First-principles data

Q: What does PBE0 give for TiHfGaCuO6 (space group R3, #146)?
A: The calculated lowest direct bandgap is 3.081 eV.

Q: What does PET-MAD-S 1.6+D3(BJ) (machine-learned potential) give for PbSiP2 (space group R3m, #160)?
A: The lowest Γ-point phonon frequency excluding acoustic modes (imaginary reported as negative) is 65.94 cm^-1.

Q: What does DFT (PBE) give for GeBi3SbTe7 (space group P3m1, #156) (at 4 GPa)?
A: The calculated lowest direct bandgap is 0.194 eV.

Q: What does PET-MAD-S 1.6+D3(BJ) (machine-learned potential) give for Mo2W2S5Se3 (space group P3m1, #156) (+3.6% biaxial strain in the (0001) plane)?
A: The strain energy is 38.13 meV/atom and the avg. in-plane stress (+ = tension) is 8.365 GPa.

Task: estimate the GW (G0W0 from PBE) result for MgLiRbF4 (space group P4/mmm, #123) (at 2 GPa).
Answer: calculated lowest direct bandgap 9.604 eV

Task: estimate the DFT (PBEsol) result for PbMg3S2Se2 (space group Cmmm).
Answer: static k value 61.5

Task: estimate the HSE06@PBE result for InGaBi2S6 (space group P-6m2, #187) (+3% uniaxial strain along [0001]).
Answer: calculated lowest direct bandgap 1.656 eV

Task: estimate the DFT (PBE) result for niobium phosphide (NbP) (space group I4_1md, #109) (+2% biaxial strain in the (001) plane).
Answer: cell length a 3.409 Å, unit-cell parameter c 11.22 Å, density ρ 6.310 g/cm³, mean nearest-neighbour (NN) spacing 2.550 Å, shortest P–X distance (X in the first shell) 2.550 Å and maximum distance from P to its first-shell neighbors 2.576 Å
In experiments on unstrained NbP (NbAs type, I41md), a = 3.33, c = 11.38 Å. In experiments on unstrained NbP (β, I41md), the density is 6.48 g/cm³.

Task: estimate the rVV10 result for MnVP2S6 (space group C2, #5).
Answer: V/N 20.0 Å³/atom

Q: What does PET-OMAD-S (machine-learned potential) give for Cd2AsCl (space group R3m)?
A: The lowest Γ-point phonon frequency excluding acoustic modes (imaginary reported as negative) is 23.96 cm^-1.

Task: estimate the DFT (PBE) result for tantalum pentoxide (Ta2O5) (space group Pmmn, #59) (+1.5% uniaxial strain along [001]).
Answer: calculated band gap 2.30 eV
In experiments on unstrained Ta2O5 (phase not stated), the band gap is 3.9 eV.

Task: estimate the LDA (VWN) result for TiKS2 (space group R-3m, #166).
Answer: magnetization M 0.08 μB per atom

Q: What does DFT-LDA give for Ge3Si3N8 (space group Pm, #6)?
A: The E_f is -0.84 eV per atom.

Q: What does PET-OMAD-S (machine-learned potential) give for hexagonal sodium antimonide (+0.75% biaxial strain in the (0001) plane)?
A: The lowest Γ-point phonon frequency excluding acoustic modes (imaginary reported as negative) is 44.77 cm^-1.

Task: estimate the DFT (PBE) result for MoWN2 (space group Pmc2_1, #26) (+3% biaxial strain in the (100) plane, other dimensions held).
Answer: near-Fermi-level density of states (DOS, window half-width ≈ 0.2 eV) 0.414 states/eV per atom

Task: estimate the PET-OMat-S (machine-learned potential) result for Fe4TaHf (space group P6_3mc, #186) (+0.75% biaxial strain in the (0001) plane).
Answer: V/N 13.6 Å³/atom